MnHg2S3 (I-4m2) / GGA-PBEsol / lattice constant a 4.031 Å / lattice constant c 17.18 Å
CdZn2Te3 (P3m1, #156) / GGA-PBE / lattice constant a 4.466 Å / lattice constant c 11.01 Å / density 5.467 g/cm³ / mean distance to the nearest neighbour 2.704 Å / shortest distance between two atoms 2.671 Å
ordered TiSi0.5Ge0.5 (C2/m, #12), (010) surface, thickness t = 9.1 Å / LDA / work function 4.34 eV
zincblende Sn0.5Ge0.5, (110) surface, hydrogen-terminated film, 8.8 Å thick / GGA-PBE / ionization potential 4.55 eV
MgGeCS (Pmm2) / rSCAN / volume 16.7 Å³/atom
corundum-type In2O3 / HSE06@PBE / calculated widest gap near the Fermi level 2.653 eV / calculated gap between filled and empty levels 2.653 eV [experiment: optical gap 3.7 eV (corundum (α))]
CdI2-type PtSe2, 2D form, 1-layer-thick film / vdW-DF-C09 / electron affinity 4.51 eV
ZnCd2Ga2GeO8 (Cm) / SevenNet-0 (machine-learned potential) / highest zone-centre vibration of the computed cell 641.2 cm⁻¹
NaCrSe2, (11-20)-oriented film, thickness: approx. 8 Å, indexing: ordered cell, substitution: Cu for outermost Na / GGA-PBE / magnetic moment 0.75 μB/atom
WMoS2Se2 (Cm), sheet, 2 layers / LDA (remark: doubtful) / electron affinity 4.16 eV
matlockite-type SrFBr / GGA-PBEsol / formation energy -3.19 eV/atom
In2Sc2Cd2O7N (Cm, #8), close dopant pair / GGA-PBEsol / interaction energy of the pair (negative for attraction) -1.950 eV
MoTeSe (C2/m, #12) / r2SCAN+D3(BJ) (remark: doubtful) / electron effective mass 0.61 m_e
TaNbP2 (Pc) / r²SCAN / formation energy -1.07 eV/atom
alumotantite (AlTaO4), (010) surface, thickness t = 16.9 Å / AM05 / calculated band gap 3.16 eV
GeSb2Se2Te2 (R-3m, #166), (10-11) surface, thickness t = 10.6 Å / GGA-PBEsol / electron affinity 4.47 eV
GeIBr, 2D form / HSE06 / calculated band gap 2.68 eV
AlP3O9 (Cc, #9) / HSE06@PBE / calculated band gap 7.65 eV
ZrSiC2 (P6_3mc, #186), tantalum substitutional on zirconium, 1 of 8 replaced / HSE06 / calculated widest gap near the Fermi level 0.944 eV / calculated gap between filled and empty levels 0.000 eV
SnCdTe2 (R-3m), neutral Te vacancy, 28-atom cell / GGA-PBEsol / mean outward shift of the defect site's first shell of neighbours -0.116 Å / largest shift of a host atom 0.936 Å
rocksalt SrO, (110) surface, thickness t = 7.2 Å / r²SCAN / ionization potential 3.29 eV
ScB2, (11-20)-oriented film, approximately 8 Å thick, with Mg on the outermost Sc sites / GGA-PBEsol (remark: doubtful) / density of states within about 0.2 eV of the Fermi level 0.388 states/eV per atom
Ga4AlAs5 (R3m), (11-20) surface, 6.1 Å film / optB88-vdW / ionization potential 5.09 eV
MgZn2O3 (Imm2, #44), (010) surface, thickness t = 14.5 Å / rigid-ion Morse (force field) / surface energy 1.28 J/m2